Simulation summary

According to r²SCAN+rVV10, (1-ethyl-1,4-cyclohexadiene)(ethylbenzene)ruthenium adsorbed on a full inhibitor layer of butanal (bound by butanal → C4H7O* + ½ H2; 3.8 per nm²) on clean Ru(0001) surface (1.57 nm² cell) has a shortest distance from the molecule's H to an inhibitor's H of 2.17 Å, a height of the precursor's Ru above the undisturbed layer's top heavy atom of 2.7 Å and a net Bader charge of the adsorbed molecule of 0.02 e.
According to r²SCAN+rVV10, bis(tert-butylimido)bis(dimethylamido)molybdenum adsorbed on a full inhibitor layer of butanethiol (bound by BuSH → C4H9S* + ½ H2; 5.6 per nm²), less one molecule per cell, on clean (100)-oriented TiN surface (1.78 nm² cell) (remark: its electronic state is in doubt; the reference layer relaxed to a lower form) has a shortest distance from the molecule's H to an inhibitor's H of 2.15 Å, a height of the precursor's Mo above the undisturbed layer's top heavy atom of 3.5 Å and a net Bader charge of the adsorbed molecule of 0.02 e.
According to r²SCAN+rVV10, (cyclopentadienyl)tris(dimethylamido)hafnium adsorbed on a full inhibitor layer of butanethiol (bound by BuSH → C4H9* + S* + ½ H2; 2.7 per nm²) on clean W(110) surface (1.48 nm² cell) has a shortest distance from the molecule's H to an inhibitor's H of 2.02 Å, a height of the precursor's Hf above the undisturbed layer's top heavy atom of 2.2 Å and a net Bader charge of the adsorbed molecule of 0.01 e.